DFT results

trigonal K₄SbVO₆ (P3, #143)
functional: DFT (PBE)
lowest zone-centre optic mode frequency (negative when imaginary): -113.7 1/cm

trigonal MgCoO₂ (P3m1, #156)
functional: rigid-ion Morse (force field)
remark: not the ground state; without LO-TO splitting
highest phonon wavenumber at q = 0 (without LO–TO splitting): 644 1/cm

trigonal YbMn₂Sb₂ (P3̄m1, #164), -3% equibiaxial strain in (0001)
functional: DFT (PBEsol)
out-of-plane strain ε⊥ for the (0001) orientation: 3.015 %

cubic Fe₃Al (Pm3̄m, #221), pressure: 12 GPa
functional: DFT (PBEsol)
total magnetic moment per atom: 1.66 μB/atom
experimental value: Fe3Al (Fm-3m) at ambient pressure: saturation moment per atom = 1.3 μB

orthorhombic La₂Co₃ (Cmce, #64), ε = +2.4% along [001], all other strain components zero
functional: r²SCAN+rVV10
total magnetic moment per atom: 0.53 μB/atom

trigonal V₂CN (P3̄m1, #164), non-spin-polarized
functional: DFT-LDA
remark: doubtful: it includes the strain energy of another functional's geometry
relative energy vs. FM start: 0.07 meV per V atom

rhombohedral BiSb₃SeTe₅ (R3m, #160), -2% equibiaxial strain in (0001)
functional: MACE-MPA-0+D3(BJ) (machine-learned potential)
atomic volume: 30.7 A^3/atom

tetragonal SrLaCuO₄ (I4mm, #107)
functional: r²SCAN+D3(BJ)
density of electronic states g(E) within roughly 0.2 eV on either side of the Fermi level: 0.262 states/eV per atom

rhombohedral In (R3̄m, #166)
functional: DFT-LDA
largest normal-mode wavenumber at the simulation cell's Brillouin-zone center: 153.3 1/cm

Be2SnSiN4 (I-42m)
functional: SevenNet-0+D3(BJ) (machine-learned potential)
atomic volume: 9.5 A^3/atom

CrMoO₆, 2D form
functional: DFT-LDA
orientationally averaged effective hole mass (harmonic average): 1.052 m_e

monoclinic Cd₂Ge₂P₃Cl₃ (C2/m, #12)
functional: optB88-vdW
density of electronic states g(E) within roughly 0.2 eV on either side of the Fermi level: 0.289 states/eV per atom

rhombohedral In₂GaAlO₆ (R3, #146), in the unit cell of Sc₂GaAlO₆
functional: DFT (PBEsol)
theoretical energy band gap: 2.49 eV

tetragonal RbCl₃ (I4/mmm, #139)
functional: DFT (PBE)
theoretical energy band gap: 0.00 eV

rock salt CsBr (Fm3̄m, #225), pressure: 2 GPa
functional: DFT (PBE)
atomic volume: 44.1 A^3/atom

hexagonal YNi₄B (P6/mmm, #191), +3.6% equibiaxial strain in (101̄0)
functional: TPSS
density of electronic states g(E) within roughly 0.4 eV on either side of the Fermi level: 0.606 states/eV per atom